DFT results

diamond-cubic Ge (space group Fd-3m), interstitial Br, in the lowest form on its migration path | r²SCAN (remark: this method missed its lab check) | defect relaxation volume in charge state +1 at EF = E_VBM 33.1 Å³ | relaxation volume of the defect with charge +1, electron chemical potential at the CBM 40.6 Å³
cubic aluminum (space group Fm3̄m), Al vacancy at the coherent (111) twin boundary | r2SCAN (VASP) | relaxation volume at a bulk-like site far from the fault plane -3.6 Å³